compound  symmetry  theory  result
In2ZrCl5F  I4mm  r2SCAN+rVV10  electron density-of-states effective mass 2.2 m₀; effective density of states in the conduction band at 300 K 8.4e+19 per cm³; energy offset of the second conduction band from the first 0.50 eV; hole eff. mass 0.70 m₀; density-of-states mass m_d* for holes 0.77 m₀; effective density of states at the valence band edge at 300 K 1.7e+19 per cm³
Zn₂Rh₄FeSi  P4/mmm, tetragonal  r²SCAN  ⟨V_Bader⟩(Fe) 10.2 Å^3; ⟨V_Bader⟩(Rh) 15.9 Å^3; ⟨V_Bader⟩(Zn) 10.0 Å^3; ⟨V_Bader⟩(Si) 10.4 Å^3